Simulation summary

With HSE06, we obtain for Zr₂RhNiCu₂In₂ (space group P4̄m2) an electronic DOS in a window of about ±0.4 eV centered on the Fermi energy of 0.449 states/eV per atom.

Calculations on CsAgPbF₆ (space group P312) with PBEsol (remark: doubtful) yield a static dielectric constant ε0 of 6.5.

With SevenNet-0 (machine-learned potential), we obtain for O-site N in SrRuTeO₆ (space group P312) (1-in-18 replacement) a substitutional energy of 3.13 eV.

Calculations on a neutral Zn monovacancy (12-fold site) in Au₂Zn₂Al (space group P2/c) (30-atom cell, μi = μi(pure element)) with r²SCAN+SOC (remark: doubtful: it includes the strain energy of another functional's geometry) yield a formation enthalpy of 0.90 eV.

With PBEsol, we obtain for a (1 1 1)-oriented La₂NiGa₆ surface (space group Fm3̄m) (10.2 Å thick layer) an electron work function of 3.93 eV.

Calculations on a thin film exposing the (100) face of CoPt₂Ni (thickness ≈ 9 Å, indexed as {110} in the underlying tetragonal cell, Sn substituted for the outermost Pt) with PBEsol+DMFT yield a maximum long-time d-shell magnetic moment in the paramagnetic phase of 1.433 μB, a max. d-shell μ_inst of 1.832 μB and a mass enhancement m*/m of 2.474.

Calculations on a (0 0 1)-oriented α-NaSbS₂ surface (8.5 Å thick layer) with r²SCAN yield a surface energy of 0.23 J m⁻².

Calculations on a neutral Ca monovacancy in Ca₂PdZn₃Al₄ (space group P4̄m2) (30-atom cell, μi = μi(pure element)) with r²SCAN (remark: doubtful) yield a formation enthalpy of 3.28 eV.

Calculations on Hf-site Ti in HfTa₂AlC₂ (space group P6₃/mmc) (Ti doping level: 12.5%) with r²SCAN yield an a-axis length of 3.139 Å, a lattice parameter c of 19.15 Å, an average bond length at the dopant site (6 nearest neighbors) of 2.250 Å and a lattice volume change on a per-atom basis of -0.665 %.

Calculations on a neutral Te monovacancy (site 1 of 4) in a sheet of Sb₄SSeTe₄ (20-atom supercell) with revTPSS (remark: doubtful) yield an ionization energy of 4.47 eV.

Calculations on a neutral Al-on-P antisite (site 2 of 2) in GaAl5N4P2 (space group Cm) (24-atom cell) with HSE06 yield a calculated energy of the lowest unoccupied state relative to the highest occupied state of 0.000 eV.

Calculations on Ga3AlP2Sb2 (space group P3m1) with rMS-RPBEl (remark: doubtful: it includes the strain energy of another functional's geometry) yield a formation energy from the elements of -0.19 eV per atom.

Calculations on a (1 0 0)-oriented Cs₂RbI₃ surface (space group Immm) (8.0 Å thick layer) with HSE12s yield an ionization energy of 5.67 eV.

With PET-OMat-S (machine-learned potential), we obtain for Co₄PtAl₅ (space group P4/mmm) a V/N of 12.2 Å^3/atom.

With PBEsol, we obtain for a neutral Au monovacancy (site 2 of 2) in AuTlSb (space group Pna2₁) (24-atom supercell) an electronic DOS in a window of about ±0.4 eV centered on the Fermi energy of 0.362 states/eV per atom.

With r²SCAN+D3(BJ), we obtain for BaNbAs (space group P4/nmm) an electronic DOS in a window of about ±0.4 eV centered on the Fermi energy of 0.410 states/eV per atom.

With MACE-MPA-0 (machine-learned potential), we obtain for CsRbAu2O2 (space group Immm) a V/N of 27.0 Å^3/atom.

Calculations on a (0 0 1)-oriented LiLuS₂ surface (space group I4₁/amd) (8.1 Å thick layer) with PBEsol yield an ionization energy of 5.05 eV.

Calculations on BaSrBi₄O₁₂ (space group C2/m) with r²SCANh yield a calculated energy band gap of 2.52 eV.

With r²SCAN, we obtain for Fe₄Pt₄Ni (space group I4/mmm) (remark: without LO-TO splitting) a maximum zone-center phonon frequency (no LO-TO splitting) of 242 cm-1.

Calculations on neutral Y on the Cu site in YNiCu (space group Pmma) (24-atom supercell) with LDA yield an electronic DOS in a window of about ±0.4 eV centered on the Fermi energy of 0.701 states/eV per atom.

With TASK, we obtain for AgCuInGaSe₂Te₂ (space group C2) a calculated energy band gap of 0.89 eV.

With vdW-DF3-opt2, we obtain for Zr₈NbMoGa₆ (space group I4̄2m) an electronic DOS in a window of about ±0.4 eV centered on the Fermi energy of 0.957 states/eV per atom.

With SCAN, we obtain for SnSi₇Ge₈ (space group P3m1) a calculated widest DOS gap near the Fermi level EF of 0.386 eV and a calculated energy of the lowest unoccupied state relative to the highest occupied state of 0.386 eV.